DFT results

r²SCAN ΔSCF on r²SCAN+rVV10 geometries run on hydroxylated α-cristobalite SiO2(101) (single silanols, 4.9 OH/nm²), O atom (in HIOSb; bonded to H and Sb; accepting an H bond from O, donating an H bond to O) of the adsorbed product of the step O-SbI2* + H2O → O-SbI(OH)* + HI (earlier: SbI3 binds at O-H and loses I as HI), θ = 0.61 nm⁻² (remark: its lab check passed, but had no case like this; the product may have lower forms; less sure, as electrons probably drifted into a level that the hole pulls down) finished: core-level O 1s binding energy (from the vacuum level of the adsorbate-free surface, calibrated to one measured line) = 537.70 eV, core-level O 1s binding-energy shift (relative to the substrate's own line) = -0.28 eV, final-state (screening) part of the O 1s shift (relative to the substrate's own line) = -0.50 eV